Calculated properties

Formula, Space group, System, Theory, Remark, Result
Ta8Sn, I4/mmm, "(100) surface, 19.6 Å film", BEEF-vdW, doubtful: it includes the strain energy of another functional's geometry, γ_surf 3.01 J m⁻²
Cd5Zn3Se6Te2, No. 160, "neutral Cd-on-Te antisite (Cd_Te) (next to 4 Cd), 48-atom cell, from the pure elements", PET-OMat-S+D3(BJ) (machine-learned potential), -, formation energy 1.92 eV
(10-10)-oriented Ti3Co2Al3 surface, No. 189, 11.6 Å film, HSE06, -, density of states within about 0.2 eV of the Fermi energy 0.533 states/eV per atom
Pb8Se3S3Te2, No. 22, -, HSEsol, doubtful: the cell's symmetry or starting geometry may have kept it from a lower structure, theoretical energy gap 0.52 eV
(001)-oriented LaPb surface, No. 141, 11.0 Å film, HSE12, doubtful: it includes the strain energy of another functional's geometry, γ_surf 0.53 J m⁻²
(101)-oriented Nb4WSi3 surface, No. 140, 6.7 Å film, PBEsol, -, work function 4.09 eV
Hf3S4Te2, No. 12, "Bi dopant on a Hf site (Bi_Hf) (5-fold site), 1 in 9", r2SCAN+D3(BJ), "doubtful: the average over energy may be far from the value at the Fermi level itself, and can even change the other way", density of states within about 0.4 eV of the Fermi energy 0.124 states/eV per atom
ordered ZnS0.125Se0.875, No. 1, -, PBEsol, -, theoretical max. energy gap near E_F 1.353 eV; theoretical ε(lowest unoccupied) − ε(highest occupied) 1.353 eV